Simulation summary

Q: What does r²SCAN+rVV10 give for the reaction O-H* + GaBr3 → O-GaBr2* + HBr (first ligand exchange) on hydroxyl-terminated β-Ga2O3(010), 5.8 terminal OH and 5.8 bridging OH per nm² (slab model with a 1.37 nm² lateral cell) (remark: this method missed its lab check on barriers; a lower path may exist; the saddle may be that of another motion)?
A: The activation energy from an intermediate is 0.87 eV, the E_TS relative to separated reactants is -1.01 eV and the activation energy of the reverse reaction starting from an intermediate is 0.75 eV.

Q: What does r²SCAN on r²SCAN+rVV10 geometries give for an O atom (in C6MoO6; bonded to C, and to 3 Ta of the surface; one of 2 alike) of reacted Mo(CO)6 (split into C5MoO5 (on Ta) and CO (on Ta)) on bare θ-TaN(0001), ending in Ta (areal coverage of 1.12 per square nanometer) (remark: the surface is metastable, as it has a lower form; other products may be lower)?
A: The atoms-in-molecules (AIM) charge on O in the ground state is -1.15 e, the atoms-in-molecules (AIM) charge on O with the core vacancy present and its charge counted is -0.75 e, the adsorbate Bader electron gain in the core-hole state (overstates charge transfer) is 0.75 and the CLS_max − CLS_min for O 1s over like atoms (initial state) is 0.09 eV.

Q: What does r²SCAN give for Mn interstitial migration in Nb [No. 229]?
A: The Bader charge of Mn in the lowest-energy configuration is -1.01 e, the magnetic moment of Mn in the lowest-energy state is 0 μ_B, the relaxation volume in the lowest-energy state is 17.3 Å3 and the nearest manganese-niobium separation in the lowest-energy state is 2.18 Å.

Q: What does HSE06 on r²SCAN+rVV10 geometries give for tetragonal (P42/nmc) Hf0.75Zr0.25O2 with La on 6.25% of the cation sites and compensating vacancies on 1.56% of the O sites (stress-free, one quasi-random Hf23Zr7La2O63 cell) (remark: the same calculation in r2SCAN+rVV10 missed its lab check; the tetragonal cell is distorted, and is tetragonal only on average)?
A: The energy difference from the polar Pca2_1 phase, E − E(Pca2_1) is 26.5 meV per formula unit.

Task: estimate the HISS result for an O-for-As substitution in zinc-blende GaAs (net magnetization 0 μB (q = +1), 1 μB (q = 0)) (remark: one charge is never the lowest (negative U); such values missed their lab check).
Answer: PL FWHM (0 K, hole capture, initial charge 0) 0.20 eV

Task: estimate the HSE06-D3(BJ) on r²SCAN+rVV10 geometries result for monolayer HfSe2 supported by a polar CuBiP2Se6 monolayer (√3×√3 supercell stacked on 1×1 with a 30° rotation, lattice mismatch taken up by the polar layer, whose dipole points away from the HfSe2 on its side without Cu) (remark: not checked against measurements).
Answer: vacuum-to-vacuum electrostatic potential step (top minus bottom) -0.340 V

Task: estimate the GGA-PBEsol result for fcc Al symmetric tilt Σ5 (310)/[001] GB with Zr solute (one impurity atom per 1.01 nm²) (remark: the same calculation in r2SCAN missed its lab check; may depend on the cell's size).
Answer: minimum segregation energy over all sites, relative to a substitutional site in bulk Al (negative if bound) -0.37 eV

Task: estimate the HSE result for a Sc-for-Ge substitution in rutile GeO2 (remark: a further charge may be stable; not checked against measurements).
Answer: q_max (stable charge states) 0.00 e and lower end of the stable charge-state range -1 e